hexagonal DyAgPb (P63mc) by HSE12s → magnetic moment 1.7 μB/atom
trigonal Hf4TaSe10 (P-3m1), neutral Hf_Se (site 3 of 5), 45-atom supercell by HSE12s → density of electronic states g(E) within roughly 0.4 eV on either side of the Fermi level 0.337 states/eV per atom
monoclinic Y8C4Bi(1 1 0) surface (C2/m), 3.5 Å thin film by optB88-vdW (remark: doubtful: it includes the strain energy of another functional's geometry) → surface energy σ 1.3 J/m^2
tetragonal CaPbMo2O8 (I-4) by PBEsol → polycrystalline longitudinal elastic wave velocity v_l 4.565 km/s, v_t (polycrystal) 2.340 km/s, elastic Debye temperature θ_D 325.9 K
tetragonal MnPtCu2 (I4/mmm) by PET-OMat-S (machine-learned potential) → min. optical phonon freq. at Γ (imag. as negative) 137.9 cm⁻¹
trigonal SrMgAg2Zn2 (P-3m1) by r2SCAN → density of electronic states g(E) within roughly 0.2 eV on either side of the Fermi level 0.399 states/eV per atom
tetragonal Ba2InO4 (I4/mmm) by LDA → V/N 16 Å³ per atom
cubic SrMgLaIn (F-43m) by r2SCAN-L → density of electronic states g(E) within roughly 0.4 eV on either side of the Fermi level 0.685 states/eV per atom
In3Al3As5Sb (P3m1), neutral As vacancy (site 3 of 5), 36-atom cell, from the pure elements by PBEsol → defect formation energy 2.5 eV
monoclinic SrSb2(1 1 0) surface (P21/m), 12.7 Å thin film by HSE06 → density of electronic states g(E) within roughly 0.2 eV on either side of the Fermi level 0.359 states/eV per atom
rhombohedral TiCoPtAl (R3m) by PBEsol+DMFT → largest lasting magnetic moment of any d shell in the paramagnetic regime 1.156 μ_B, max. d-shell μ_inst 1.621 μ_B
monoclinic CoCuAl (P21/m), neutral Cu_Co, 24-atom supercell by AM05 → density of electronic states g(E) within roughly 0.4 eV on either side of the Fermi level 0.775 states/eV per atom, electron spin polarization in an energy window around E_F -52.97 %, total magnetic moment per cell 9.096 μ_B, largest local spin magnetic moment μ_spin 1.371 μ_B